formula  symmetry  theory  cell volume per atom [A^3/atom]
trigonal Zn3CdS2Se2  P3m1  PET-OMAD-S (machine-learned potential)  22.1